DFT results

rock-salt TaC in Fm-3m, (110) surface, 7.9 Å film by DFT (PBEsol) → specific surface energy 3.67 J/m2 [lab value: TaC (phase not stated): mean surface energy 1.29 J/m² (1373 K)]
Ag1 C2 Zn1 Zr1(100) surface in I-4m2, no. 119, 6.1 Å film by r2SCAN+D3(BJ)-ATM → specific surface energy 0.96 J/m2
PbFCl-type PrOCl in P4/nmm, (100) surface, 4.0 Å film by rSCAN (remark: doubtful: it includes the strain energy of another functional's geometry) → specific surface energy 0.38 J/m2
Ge2 La1 Ni2(100) surface in I4/mmm, no. 139, 6.2 Å film by DFT (PBEsol) → specific surface energy 1.50 J/m2